Q: What does PBE+D3(BJ) give for WMoS2Se2 (Cm) (remark: doubtful)?
A: The CBM effective mass is 0.59 m0.

Q: What does rev-vdW-DF2 give for Ge4STeSe2 (Pm) (remark: doubtful)?
A: The CBM effective mass is 0.23 m0.

Task: estimate the r²SCAN+rVV10 result for 3R-MoS2.
Answer: CBM effective mass 0.60 m0
Experiment gives MoS2 (P63/mmc) an electron mass of 0.85 m_e (approximate, electron-doped surface layer, density of order 1e13 cm-2, ARPES).

Task: estimate the r²SCAN result for BaCa3Ti4O12 (Im-3m).
Answer: CBM effective mass 0.60 m0

Q: What does GLLB-SC give for a sheet of Ge2SSe (P21/m) (1L nanosheet)?
A: The CBM effective mass is 0.29 m0.

Task: estimate the PBEsol result for Zn4Se3Te (Amm2).
Answer: CBM effective mass 0.09 m0

Q: What does r²SCAN+D3(BJ)-ATM give for Al6As5P (P31m)?
A: The CBM effective mass is 0.31 m0.

Task: estimate the rev-vdW-DF2 result for a sheet of WS2 (P63/mmc) (4 monolayers).
Answer: CBM effective mass 0.55 m0

Q: What does LDA give for a sheet of 1T-HfS2 (1L nanosheet)?
A: The CBM effective mass is 0.40 m0.

Q: What does vdW-DF-cx give for a sheet of Ge2TeSe (Pmc21) (2 monolayers) (remark: doubtful: the cells may differ in a second way, such as a distortion that only some of them made, so their differences needn't come from the stated change)?
A: The CBM effective mass is 0.16 m0.

Q: What does PBE+D3(BJ) give for HfSSe (C2/m)?
A: The CBM effective mass is 0.51 m0.

Task: estimate the PBE result for Cs2Zn2B2As3PO16 (P1).
Answer: CBM effective mass 0.59 m0

Task: estimate the PBEsol result for LaLuY2O6 (Cm) (remark: doubtful).
Answer: CBM effective mass 1.11 m0

Q: What does LDA give for Sn2Ge6S3Se5 (Pm)?
A: The CBM effective mass is 0.20 m0.

Task: estimate the PBEsol result for Al3As2Sb (Imm2).
Answer: CBM effective mass 0.32 m0

Q: What does optB86b-vdW give for SnGeSSe (Pm) (remark: doubtful)?
A: The CBM effective mass is 0.45 m0.